Simulation summary

- free pair of neutral molybdenum and technetium atoms, lowest electronic state found, spin-unrestricted: scalar-relativistic LDA (remark: unlike r2SCAN's) twice the total spin projection (2S_z) at 0.3 Å 1, twice the total spin projection (2S_z) at 0.5 Å 1
- free pair of neutral germanium and molybdenum atoms, lowest electronic state found, spin-unrestricted: scalar-relativistic LDA (remark: unlike r2SCAN's) twice the total spin projection (2S_z) at 1.2 Å 0.00, twice the total spin projection (2S_z) at 1.3 Å 2
- free pair of neutral lithium and platinum atoms, lowest electronic state found, spin-unrestricted: scalar-relativistic r2SCAN twice the total spin projection (2S_z) at 0.9 Å 1, twice the total spin projection (2S_z) at 1 Å 1, twice the total spin projection (2S_z) at 1.1 Å 1, twice the total spin projection (2S_z) at 1.2 Å 1, twice the total spin projection (2S_z) at 1.3 Å 1, twice the total spin projection (2S_z) at 1.4 Å 1
- free pair of neutral neon and rhodium atoms, lowest electronic state found, spin-unrestricted: scalar-relativistic r2SCAN twice the total spin projection (2S_z) at 0.5 Å 1, twice the total spin projection (2S_z) at 0.6 Å 1, twice the total spin projection (2S_z) at 0.7 Å 1, twice the total spin projection (2S_z) at 0.8 Å 1, twice the total spin projection (2S_z) at 0.9 Å 1, twice the total spin projection (2S_z) at 1 Å 1
- free pair of neutral sulfur and cesium atoms, lowest electronic state found, spin-unrestricted: scalar-relativistic r2SCAN (remark: spin-contaminated, so the true ground state's may differ) twice the total spin projection (2S_z) at 0.25 Å 3, twice the total spin projection (2S_z) at 0.3 Å 1
- free pair of neutral aluminum and rubidium atoms, lowest electronic state found, spin-unrestricted: scalar-relativistic r2SCAN (remark: spin-contaminated, so the true ground state's may differ) twice the total spin projection (2S_z) at 0.7 Å 0.00, twice the total spin projection (2S_z) at 0.8 Å 0.00
- free pair of neutral technetium and tin atoms, lowest electronic state found, spin-unrestricted: scalar-relativistic r2SCAN (remark: spin-contaminated, so the true ground state's may differ) twice the total spin projection (2S_z) at 0.45 Å 1, twice the total spin projection (2S_z) at 2.2 Å 3, twice the total spin projection (2S_z) at 2.4 Å 3
- free pair of neutral rubidium and ruthenium atoms, lowest electronic state found, spin-unrestricted: scalar-relativistic r2SCAN (remark: spin-contaminated, so the true ground state's may differ) twice the total spin projection (2S_z) at 0.35 Å 1
- an isolated pair of neutral Zn and Zr atoms, lowest electronic state found, spin-unrestricted: scalar-relativistic r2SCAN twice the total spin projection (2S_z) at 1.3 Å 4, twice the total spin projection (2S_z) at 1.4 Å 4, twice the total spin projection (2S_z) at 1.5 Å 4, twice the total spin projection (2S_z) at 1.6 Å 4, twice the total spin projection (2S_z) at 1.8 Å 4, twice the total spin projection (2S_z) at 2 Å 4
- free pair of neutral phosphorus and zirconium atoms, lowest electronic state found, spin-unrestricted: scalar-relativistic r2SCAN twice the total spin projection (2S_z) at 0.5 Å 1, twice the total spin projection (2S_z) at 0.6 Å 1, twice the total spin projection (2S_z) at 0.7 Å 1, twice the total spin projection (2S_z) at 0.8 Å 1, twice the total spin projection (2S_z) at 0.9 Å 1, twice the total spin projection (2S_z) at 1 Å 3
- free pair of neutral rubidium and barium atoms, lowest electronic state found, spin-unrestricted: scalar-relativistic MP2 (remark: unlike r2SCAN's) twice the total spin projection (2S_z) at 0.6 Å 3, twice the total spin projection (2S_z) at 1.5 Å 1
- an isolated pair of neutral Cl and Ca atoms, lowest electronic state found, spin-unrestricted: scalar-relativistic r2SCAN twice the total spin projection (2S_z) at 0.8 Å 3, twice the total spin projection (2S_z) at 0.9 Å 3, twice the total spin projection (2S_z) at 1 Å 3, twice the total spin projection (2S_z) at 1.1 Å 1, twice the total spin projection (2S_z) at 1.2 Å 1, twice the total spin projection (2S_z) at 1.3 Å 1
- free pair of neutral scandium and bismuth atoms, lowest electronic state found, spin-unrestricted: scalar-relativistic r2SCAN (remark: spin-contaminated, so the true ground state's may differ) twice the total spin projection (2S_z) at 1.8 Å 0.00
- an isolated pair of neutral Zn and Pb atoms, lowest electronic state found, spin-unrestricted: scalar-relativistic r2SCAN twice the total spin projection (2S_z) at 1.6 Å 2, twice the total spin projection (2S_z) at 1.8 Å 2, twice the total spin projection (2S_z) at 2 Å 2, twice the total spin projection (2S_z) at 2.2 Å 2, twice the total spin projection (2S_z) at 2.4 Å 2
- free pair of neutral manganese and iron atoms, lowest electronic state found, spin-unrestricted: scalar-relativistic ωB97M-V (remark: unlike r2SCAN's) twice the total spin projection (2S_z) at 1.2 Å 1, twice the total spin projection (2S_z) at 1.3 Å 1, twice the total spin projection (2S_z) at 1.4 Å 1
- free pair of neutral boron and sodium atoms, lowest electronic state found, spin-unrestricted: scalar-relativistic r2SCAN twice the total spin projection (2S_z) at 0.25 Å 2, twice the total spin projection (2S_z) at 0.3 Å 4, twice the total spin projection (2S_z) at 0.35 Å 2, twice the total spin projection (2S_z) at 0.4 Å 2, twice the total spin projection (2S_z) at 0.45 Å 2, twice the total spin projection (2S_z) at 0.5 Å 2
- free pair of neutral vanadium and iridium atoms, lowest electronic state found, spin-unrestricted: scalar-relativistic r2SCAN twice the total spin projection (2S_z) at 1.3 Å 2, twice the total spin projection (2S_z) at 1.4 Å 2, twice the total spin projection (2S_z) at 1.5 Å 2, twice the total spin projection (2S_z) at 1.6 Å 2, twice the total spin projection (2S_z) at 1.8 Å 2
- free pair of neutral ruthenium and mercury atoms, lowest electronic state found, spin-unrestricted: scalar-relativistic Hartree-Fock (remark: unlike r2SCAN's) twice the total spin projection (2S_z) at 2 Å 4
- free pair of neutral niobium and cesium atoms, lowest electronic state found, spin-unrestricted: scalar-relativistic r2SCAN twice the total spin projection (2S_z) at 0.35 Å 0.00, twice the total spin projection (2S_z) at 0.4 Å 0.00, twice the total spin projection (2S_z) at 0.45 Å 4, twice the total spin projection (2S_z) at 0.5 Å 4, twice the total spin projection (2S_z) at 0.6 Å 0.00, twice the total spin projection (2S_z) at 0.7 Å 2
- free pair of neutral potassium and selenium atoms, lowest electronic state found, spin-unrestricted: scalar-relativistic r2SCAN twice the total spin projection (2S_z) at 0.5 Å 3, twice the total spin projection (2S_z) at 0.6 Å 3, twice the total spin projection (2S_z) at 0.7 Å 3, twice the total spin projection (2S_z) at 0.8 Å 1, twice the total spin projection (2S_z) at 0.9 Å 1, twice the total spin projection (2S_z) at 1 Å 1
- free pair of neutral platinum and mercury atoms, lowest electronic state found, spin-unrestricted: scalar-relativistic r2SCAN twice the total spin projection (2S_z) at 1.3 Å 0.00, twice the total spin projection (2S_z) at 1.4 Å 0.00, twice the total spin projection (2S_z) at 1.5 Å 0.00, twice the total spin projection (2S_z) at 1.6 Å 0.00, twice the total spin projection (2S_z) at 1.8 Å 0.00, twice the total spin projection (2S_z) at 2 Å 0.00
- free pair of neutral cobalt and iridium atoms, lowest electronic state found, spin-unrestricted: scalar-relativistic r2SCAN twice the total spin projection (2S_z) at 1.5 Å 4, twice the total spin projection (2S_z) at 1.6 Å 4, twice the total spin projection (2S_z) at 1.8 Å 4, twice the total spin projection (2S_z) at 2 Å 6
- free pair of neutral chromium and tin atoms, lowest electronic state found, spin-unrestricted: scalar-relativistic r2SCAN (remark: spin-contaminated, so the true ground state's may differ) twice the total spin projection (2S_z) at 0.45 Å 0.00, twice the total spin projection (2S_z) at 1 Å 0.00, twice the total spin projection (2S_z) at 1.1 Å 0.00, twice the total spin projection (2S_z) at 1.2 Å 2, twice the total spin projection (2S_z) at 1.4 Å 4, twice the total spin projection (2S_z) at 1.5 Å 4
- free pair of neutral yttrium and tantalum atoms, lowest electronic state found, spin-unrestricted: scalar-relativistic Hartree-Fock (remark: unlike r2SCAN's) twice the total spin projection (2S_z) at 0.9 Å 0.00, twice the total spin projection (2S_z) at 1.4 Å 2, twice the total spin projection (2S_z) at 1.5 Å 2, twice the total spin projection (2S_z) at 1.6 Å 2, twice the total spin projection (2S_z) at 1.8 Å 2, twice the total spin projection (2S_z) at 2 Å 6